First-principles data

| crystal | space group | system | functional | remark | result | measured |
|---|---|---|---|---|---|---|
| Mg3In13 | Amm2, orthorhombic | - | r2SCAN | - | energy above hull 29 meV/atom | - |
| Y2AuAl | P4/mmm, tetragonal | recoil-free γ-ray resonance absorption by gold-197 | r2SCAN | - | quadrupole splitting (Au) 0.54 mm/s; field gradient Vzz (Au) 5.13 ×10²¹ V/m²; field gradient's asymmetry (Au) 0.00 | - |
| Ba4Mn2S4I5 | C2, monoclinic | - | r²SCAN+rVV10 | - | net moment 0.1 μB per atom | - |
| Ca17Mg11Al | Cm, monoclinic | - | r2SCAN | - | field gradient Vzz (Al) 1.35 ×10²¹ V/m²; field gradient's asymmetry (Al) 0.07; quadrupole coupling size (Al) 4.78 MHz; highest NQR line (Al) 1.43 MHz | - |
| EuGa2Se4 | Cccm, orthorhombic | - | r²SCAN+U | - | Neel temperature 2.7 K; mean field temperature 4.0 K; Curie Weiss temperature -4.7 K; magnon bandwidth 0.30 meV; fastest magnon speed 0.22 km/s; slowest magnon speed 0.11 km/s | - |
| Ba2GaNbO6 | Fm-3m | Ti on Nb's site, in the growth that favours it most | r²SCAN with HSE06 band edges | - | formation energy with Fermi level at valence band top (charge 0) 1.51 eV; formation energy with Fermi level at valence band top (charge -1) 2.38 eV | - |
| monoclinic AlNbO4 | - | Nb interstitial (Nb_i), optimal growth conditions for forming the defect | r²SCAN with HSE06 band edges | - | formation energy with Fermi level at valence band top (charge +5) -10.02 eV; formation energy with Fermi level at valence band top (charge +4) -8.00 eV; formation energy with Fermi level at valence band top (charge +3) -5.80 eV; formation energy with Fermi level at valence band top (charge +2) -2.91 eV; formation energy with Fermi level at valence band top (charge +1) 0.85 eV | - |
| SrNiN | P4/mmm | - | r2SCAN | - | plasma frequency 1.05 eV; rms Fermi velocity 2.66 ×10⁵ m/s; resistivity times mean free path 137 ×10⁻¹⁶ Ω m²; lowest plasma frequency 0.74 eV; highest plasma frequency 1.49 eV; resistivity times mean free path along best axis 69.9 ×10⁻¹⁶ Ω m² | - |
| Ca2Rh4AuSb3 | P-4m2, tetragonal | recoil-free γ-ray resonance absorption by gold-197 | r2SCAN | - | quadrupole splitting (Au) -0.07 mm/s; field gradient Vzz (Au) -0.66 ×10²¹ V/m²; field gradient's asymmetry (Au) 0.00 | - |
| MnP-type FeAs | - | - | r²SCAN + SOC | - | magnetic anisotropy constant 0.071 MJ/m³; magnetic anisotropy energy 0.012 meV per magnetic atom | - |
| LiYF4 | I41/a | - | BEEF-vdW | - | bulk modulus 76 GPa | bulk modulus 81 GPa |
| NbSeBr3 | P2/c, monoclinic | - | r²SCAN + SOC | The undoped crystal's own electrons and holes change the coefficient by 10 μV/K or more up to 10¹⁹ per cm³ at 900 K, and the second set's often at heavier doping and lower temperature too. Those values hang on the gap, and on giving electrons and holes the same relaxation time. r2SCAN usually makes a gap too narrow. HSE06 gives these bands a gap of 1.68 eV | undoped Seebeck coefficient (third, 600 K) 17 μV/K; undoped Seebeck coefficient (third, 900 K) 1 μV/K | - |